reaction ZrCpCl3(g) + 3 SiH2I2(g) → ZrSi2(s) + CpH(g) + SiI4(g) + 3 HCl(g) + 2 HI(g) | RPBE//rev-vdW-DF2 (remark: this method missed its lab check, putting depositions too far uphill) | electronic reaction energy ΔE_r 4.74 eV | reaction free energy at 200 °C with each gas at 1 bar 3.09 eV | reaction free energy at 300 °C with each gas at 1 bar 2.77 eV | reaction free energy at 400 °C with each gas at 1 bar 2.45 eV
reaction 1/2 [Cu(Me-amd)]2(g) + 1/2 H2(g) → Cu(s) + HMe-amd(g), HMe-amd: N,N'-dimethylacetamidine, Me-amd: N,N'-dimethylacetamidinate | r2SCAN+rVV10//rev-vdW-DF2 (remark: this method missed its lab check, putting depositions too far uphill) | electronic reaction energy ΔE_r -0.88 eV | reaction free energy at 200 °C with each gas at 1 bar -0.94 eV | reaction free energy at 300 °C with each gas at 1 bar -0.98 eV | reaction free energy at 400 °C with each gas at 1 bar -1.01 eV
reaction Ni(iPr-amd)2(g) + Al(CH3CH(CH2)CH3)3(g) → NiAl(s) + 2 CH3CH(CH3)NC(CH3)NC(CH3)CH3(g) + 3 CH3C(CH2)CH3(g) + 5/2 H2(g), iPr-amd: N,N'-diisopropylacetamidinate | rev-vdW-DF2 (remark: this method missed its lab check, putting depositions too far uphill) | electronic reaction energy ΔE_r 1.55 eV | reaction free energy at 200 °C with each gas at 1 bar -3.34 eV | reaction free energy at 300 °C with each gas at 1 bar -4.20 eV | reaction free energy at 400 °C with each gas at 1 bar -5.06 eV
reaction WBr5(g) + 5/2 HCHO(g) → W(s) + 5/2 CO(g) + 5 HBr(g) | rev-vdW-DF2 (remark: this method missed its lab check, putting depositions too far uphill) | electronic reaction energy ΔE_r 1.95 eV | reaction free energy at 200 °C with each gas at 1 bar -1.08 eV | reaction free energy at 300 °C with each gas at 1 bar -1.61 eV | reaction free energy at 400 °C with each gas at 1 bar -2.14 eV
the reaction TiCpCl3(g) + 1/2 H2(g) + 7/2 SiH4(g) → TiSi2(s) + 3/2 SiCl2(g) + 5 CH4(g) | rev-vdW-DF2 (remark: this method missed its lab check, putting depositions too far uphill) | electronic reaction energy ΔE_r -3.52 eV | reaction free energy at 200 °C with each gas at 1 bar -3.66 eV | reaction free energy at 300 °C with each gas at 1 bar -3.87 eV | reaction free energy at 400 °C with each gas at 1 bar -4.06 eV
reaction Pt(CH2CHCH2)2(g) → Pt(s) + 7/2 C(s) + 5/2 CH4(g) | rev-vdW-DF2 (remark: this method missed its lab check, putting depositions too far uphill) | electronic reaction energy ΔE_r -4.15 eV | reaction free energy at 200 °C with each gas at 1 bar -4.97 eV | reaction free energy at 300 °C with each gas at 1 bar -5.13 eV | reaction free energy at 400 °C with each gas at 1 bar -5.27 eV
reaction Ru(CH2CHCHCH2)(PhEt)(g) + 4 CH3CH(CH3)OH(g) → Ru(s) + 4 CH3C(CH3)O(g) + 6 C2H4(g), PhEt: ethylbenzene | RPBE//rev-vdW-DF2 (remark: this method missed its lab check, putting depositions too far uphill) | electronic reaction energy ΔE_r 2.29 eV | reaction free energy at 200 °C with each gas at 1 bar -2.66 eV | reaction free energy at 300 °C with each gas at 1 bar -3.56 eV | reaction free energy at 400 °C with each gas at 1 bar -4.46 eV
reaction 7/2 Ti(N(CH3)2)2Cl2(g) + 1/2 Si2Cl6(g) → TiSi(s) + 5/2 TiCl4(g) + 7 CH3NCH2(g) + 7/2 H2(g) | RPBE//rev-vdW-DF2 (remark: this method missed its lab check, putting depositions too far uphill) | electronic reaction energy ΔE_r 8.44 eV | reaction free energy at 200 °C with each gas at 1 bar 1.31 eV | reaction free energy at 300 °C with each gas at 1 bar 0.09 eV | reaction free energy at 400 °C with each gas at 1 bar -1.13 eV
reaction Mo(N(CH3)2)4(g) + 16 H2O(g) → Mo(s) + 8 CO2(g) + 28 H2(g) + 2 N2(g) | optB88-vdW//rev-vdW-DF2 (remark: this method missed its lab check, putting depositions too far uphill) | electronic reaction energy ΔE_r 9.24 eV | reaction free energy at 200 °C with each gas at 1 bar -7.40 eV | reaction free energy at 300 °C with each gas at 1 bar -9.77 eV | reaction free energy at 400 °C with each gas at 1 bar -12.22 eV
reaction Sc(Me-amd)3(g) + 3 SiH2I2(g) → ScSi(s) + 2 SiHI3(g) + 4 C2H2(g) + 4 HCN(g) + 19/2 H2(g) + N2(g), Me-amd: N,N'-dimethylacetamidinate | rev-vdW-DF2 (remark: this method missed its lab check, putting depositions too far uphill) | electronic reaction energy ΔE_r 20.63 eV | reaction free energy at 200 °C with each gas at 1 bar 7.47 eV | reaction free energy at 300 °C with each gas at 1 bar 5.22 eV | reaction free energy at 400 °C with each gas at 1 bar 2.95 eV
reaction Mo((CH3)3CN)2(N(CH3)2)2(g) + 2 SiCl4(g) + 2 H2(g) → MoSi2(s) + 2 CH3C(CH2)CH3(g) + 2 CH3NCH2(g) + N2(g) + 8 HCl(g) | RPBE//rev-vdW-DF2 (remark: this method missed its lab check, putting depositions too far uphill) | electronic reaction energy ΔE_r 6.71 eV | reaction free energy at 200 °C with each gas at 1 bar 0.18 eV | reaction free energy at 300 °C with each gas at 1 bar -1.03 eV | reaction free energy at 400 °C with each gas at 1 bar -2.23 eV
reaction Pt(CH3)2(cod)(g) + 25/4 O2(g) → Pt(s) + 10 CO(g) + 13/2 H2(g) + 5/2 H2O(g), cod: 1,5-cyclooctadiene | RPBE//rev-vdW-DF2 (remark: this method missed its lab check, putting depositions too far uphill) | electronic reaction energy ΔE_r -13.58 eV | reaction free energy at 200 °C with each gas at 1 bar -23.45 eV | reaction free energy at 300 °C with each gas at 1 bar -25.16 eV | reaction free energy at 400 °C with each gas at 1 bar -26.88 eV
IrH(PF3)4(g) + 4 N2O(g) = Ir(s) + 4 POF3(g) + (1/2) H2(g) + 4 N2(g) | optB88-vdW//rev-vdW-DF2 (remark: this method missed its lab check, putting depositions too far uphill) | electronic reaction energy ΔE_r -10.52 eV | reaction free energy at 200 °C with each gas at 1 bar -13.06 eV | reaction free energy at 300 °C with each gas at 1 bar -13.53 eV | reaction free energy at 400 °C with each gas at 1 bar -14.00 eV
the reaction 2 Ni(iPr-dad)2(g) + 6 Al(CH3)3(g) → Ni2Al3(s) + 3 AlH(CH3)2(g) + 12 CH3CCH(g) + 8 HCN(g) + 41/2 H2(g), iPr-dad: 1,4-diisopropyl-1,4-diazabutadiene | rev-vdW-DF2 (remark: this method missed its lab check, putting depositions too far uphill) | electronic reaction energy ΔE_r 42.39 eV | reaction free energy at 200 °C with each gas at 1 bar 12.48 eV | reaction free energy at 300 °C with each gas at 1 bar 7.44 eV | reaction free energy at 400 °C with each gas at 1 bar 2.36 eV
net reaction RhH(PF3)4 + 9/2 O3 → Rh + 4 POF3 + 9/2 O2 + 1/2 H2O (solid Rh, all other species gaseous) | r2SCAN+rVV10//rev-vdW-DF2 (remark: this method missed its lab check, putting depositions too far uphill) | electronic reaction energy ΔE_r -19.09 eV | reaction free energy at 200 °C with each gas at 1 bar -21.22 eV | reaction free energy at 300 °C with each gas at 1 bar -21.68 eV | reaction free energy at 400 °C with each gas at 1 bar -22.12 eV
the reaction CoCp2(g) → Co(s) + 5/3 C6H6(g) | RPBE//rev-vdW-DF2 (remark: this method missed its lab check, putting depositions too far uphill) | electronic reaction energy ΔE_r -1.89 eV | reaction free energy at 200 °C with each gas at 1 bar -2.16 eV | reaction free energy at 300 °C with each gas at 1 bar -2.22 eV | reaction free energy at 400 °C with each gas at 1 bar -2.28 eV
the reaction ZrCl4(g) + 5 [Al(CH3)2Cl]2(g) → ZrAl3(s) + 7 Al(CH3)Cl2(g) + 13 CH3(g) | optB88-vdW//rev-vdW-DF2 (remark: this method missed its lab check, putting depositions too far uphill) | electronic reaction energy ΔE_r 30.06 eV | reaction free energy at 200 °C with each gas at 1 bar 18.59 eV | reaction free energy at 300 °C with each gas at 1 bar 16.51 eV | reaction free energy at 400 °C with each gas at 1 bar 14.46 eV
reaction CoCp2(g) + 2 SiH4(g) → CoSi2(s) + 2 CpH(g) + 3 H2(g) | r2SCAN+rVV10//rev-vdW-DF2 (remark: this method missed its lab check, putting depositions too far uphill) | electronic reaction energy ΔE_r -1.90 eV | reaction free energy at 200 °C with each gas at 1 bar -2.89 eV | reaction free energy at 300 °C with each gas at 1 bar -3.11 eV | reaction free energy at 400 °C with each gas at 1 bar -3.32 eV
the reaction 76/5 Ti5Si3(s) + Ti(CH3)2Cp2(g) → 57/5 Ti5Si4(s) + 8 TiH2(s) + 12 TiC(s) | rev-vdW-DF2 (remark: this method missed its lab check, putting depositions too far uphill) | electronic reaction energy ΔE_r -22.35 eV | reaction free energy at 200 °C with each gas at 1 bar -21.20 eV | reaction free energy at 300 °C with each gas at 1 bar -20.69 eV | reaction free energy at 400 °C with each gas at 1 bar -20.15 eV
reaction 2 Co(acac)2(g) + 7 Si2Cl6(g) → Co2Si(s) + 13 SiCl2(g) + 6 C2H2(g) + 8 CO(g) + 16 HCl(g), acac: acetylacetonate | optB88-vdW//rev-vdW-DF2 (remark: this method missed its lab check, putting depositions too far uphill) | electronic reaction energy ΔE_r 55.53 eV | reaction free energy at 200 °C with each gas at 1 bar 26.37 eV | reaction free energy at 300 °C with each gas at 1 bar 21.05 eV | reaction free energy at 400 °C with each gas at 1 bar 15.76 eV
the reaction 0.3617 W(s) + H2O(g) → 0.02128 W17O47(s) + H2(g) | r2SCAN+rVV10//rev-vdW-DF2 (remark: not checked against measurements) | electronic reaction energy ΔE_r -0.68 eV | reaction free energy at 200 °C with each gas at 1 bar -0.66 eV | reaction free energy at 300 °C with each gas at 1 bar -0.62 eV | reaction free energy at 400 °C with each gas at 1 bar -0.59 eV
reaction TiI4(g) + N2H4(g) → TiN(s) + 1/2 N2(g) + 4 HI(g) | r2SCAN+rVV10//rev-vdW-DF2 (remark: this method missed its lab check, putting depositions too far uphill) | electronic reaction energy ΔE_r 0.64 eV | reaction free energy at 200 °C with each gas at 1 bar -1.41 eV | reaction free energy at 300 °C with each gas at 1 bar -1.71 eV | reaction free energy at 400 °C with each gas at 1 bar -2.02 eV
the reaction Cu(hfac)(cod)(g) + [Al(N(CH3)2)3]2(g) → CuAl(s) + Al(N(CH3)2)2(hfac)(g) + cod(g) + 4 CH3NCH2(g) + 2 H2(g), cod: 1,5-cyclooctadiene, hfac: hexafluoroacetylacetonate | r2SCAN+rVV10//rev-vdW-DF2 (remark: this method missed its lab check, putting depositions too far uphill) | electronic reaction energy ΔE_r 6.07 eV | reaction free energy at 200 °C with each gas at 1 bar 0.68 eV | reaction free energy at 300 °C with each gas at 1 bar -0.27 eV | reaction free energy at 400 °C with each gas at 1 bar -1.23 eV
reaction 5 MoOCl4(g) + 26 SiH2I2(g) → Mo5Si3(s) + 5 SiCl4(g) + 13 SiI4(g) + 5 SiO(g) + 26 H2(g) | RPBE//rev-vdW-DF2 (remark: this method missed its lab check, putting depositions too far uphill) | electronic reaction energy ΔE_r -4.95 eV | reaction free energy at 200 °C with each gas at 1 bar -13.24 eV | reaction free energy at 300 °C with each gas at 1 bar -14.77 eV | reaction free energy at 400 °C with each gas at 1 bar -16.32 eV